{"formula": "bare Ru(0001)", "case": "reaction HfCp(NMe2)3 → C11H22HfN3* + H* (by C-H scission; HfCp(NMe2)3 = (cyclopentadienyl)tris(dimethylamido)hafnium) at a full inhibitor layer of bis(dimethylamino)dimethylsilane (bound by SiMe2(NMe2)2 → SiC6H17N2* + ½ H2; 1.9 per nm²), 1.57 nm² cell", "xc": "r2SCAN+rVV10", "remark": "an unconfirmed saddle; the inhibitors move aside, over an unknown barrier", "r‡(C–H) for the reacting atoms [Å]": 1.65, "r‡(H–Ru) for the reacting atoms [Å]": 2.65, "r‡(C–Ru) for the reacting atoms [Å]": 2.40}